According to PBEsol, Sr2HfPbO6 (P4/mmm) has an electron effective mass m* of 0.23 m_e. At the WC level, W2TeO9 (Cmmm) (shear strain of +1.5% between the [100] and [001] directions) (remark: doubtful) shows an electron effective mass m* of 0.21 m_e. According to PBE, cubic Hf3N4 (I-43d) (-1% biaxial strain in the (111) plane) has an electron effective mass m* of 0.38 m_e. According to PBE, InAl3P2As2 (Pmm2) (+3% biaxial strain in the (010) plane, other dimensions held) has an electron effective mass m* of 0.12 m_e. According to PBE, AlGaPSb (R3m) has an electron effective mass m* of 0.14 m_e. According to PBEsol, a sheet of Sn3Se4S2 (+1% uniaxial strain in its plane, at right angles to a shortest lattice vector) has an electron effective mass m* of 0.33 m_e. At the r2SCAN+D3(BJ) level, In3PAs2 (Pmm2) shows an electron effective mass m* of 0.03 m_e. At the PBE level, Zn2Cs2Cl3Br3 (P-6m2) (ε_biax = +2.4% in the (10-10) plane) shows an electron effective mass m* of 0.38 m_e. At the PBEsol level, Be2RbBO3F2 (R32) shows an electron effective mass m* of 0.54 m_e. At the PW91 level, HfO2 (Pbcn) (at 6 GPa) shows an electron effective mass m* of 1.04 m_e. According to PBE, gamma-WO3 (shear strain of +5.4% between the [100] and [010] directions) (remark: doubtful) has an electron effective mass m* of 0.47 m_e. Experiment gives unstrained WO3 (P21/c) an electron mass of 0.9 m_e (298 K, approximate value). At the PBE level, the lanthanum aluminum scandium oxide LaAl2ScO6 (P3m1) shows an electron effective mass m* of 0.43 m_e. At the PBEsol level, ordered Cd0.5Zn0.5Te (P3m1) (uniaxially strained by +1.6% along [1-100]) shows an electron effective mass m* of 0.07 m_e. At the PBE level, the lead zirconium titanium oxide Pb2ZrTiO6 (I4/m) (remark: doubtful) shows an electron effective mass m* of 0.84 m_e. According to GFN1-xTB (tight binding), TiSi3C4 (P3m1) (uniaxially strained by -1.5% along [11-20]) has an electron effective mass m* of 1.43 m_e. According to PBE+U, Pb3As2O8 (C2) (remark: doubtful) has an electron effective mass m* of 1.00 m_e. At the BLYP level, NbNaO2S (P4/mmm) (P = 10 GPa) (remark: doubtful) shows an electron effective mass m* of 0.22 m_e. At the PBE level, Na3H6TaO7 (R3) shows an electron effective mass m* of 0.54 m_e. According to r²SCAN, Ba2ZrSnO6 (P4/mmm) (-1.2% biaxial strain in the (001) plane) has an electron effective mass m* of 0.32 m_e. According to MS2, ordered In0.25Ga0.75P (R3m) (ε_biax = -3% in the (0001) plane) has an electron effective mass m* of 0.37 m_e. At the SCAN level, the barium iron hafnium oxide BaFe2HfO6 (R3) (remark: doubtful) shows an electron effective mass m* of 6.42 m_e. According to r²SCAN, NbTiBaNaO6 (F-43m) has an electron effective mass m* of 0.52 m_e. According to PBE, ordered Al0.5Ga1.5O3 (Cm) (uniaxially strained by -1% along [001]) has an electron effective mass m* of 0.26 m_e. At the GFN1-xTB (tight binding) level, Ag4FCl3 (P4/mmm) (+1% biaxial strain in the (110) plane) shows an electron effective mass m* of 0.93 m_e. At the PBE+D3(BJ) level, ordered W0.75Mo0.25Se2 (Imm2) (ε_biax = -1.5% in the (010) plane) (remark: doubtful) shows an electron effective mass m* of 0.43 m_e. At the PBE level, ordered Hf0.25Zr0.75O2 (P-4m2) shows an electron effective mass m* of 0.90 m_e. According to PBEsol, the scandium indium oxide ScIn3O6 (R3) (lattice parameters set to In3GaO6 values) has an electron effective mass m* of 0.28 m_e. At the PBE+U level, the lead tin hafnium oxide Pb2SnHf3O9 (P-3m1) shows an electron effective mass m* of 0.28 m_e. At the PBE level, an isolated sheet of InBi2SbS6 shows an electron effective mass m* of 0.26 m_e. At the TPSS level, Mg2GeSiO6 (Cc) (+2.4% uniaxial strain along [010]) shows an electron effective mass m* of 0.44 m_e. At the PBE+D3(BJ) level, CuC5N3H4S (P2_1) (ε_biax = +1% in the (001) plane) shows an electron effective mass m* of 5.14 m_e. According to PBE, AlInB2N4 (Pm) (ε_biax = +3% in the (010) plane) has an electron effective mass m* of 0.22 m_e.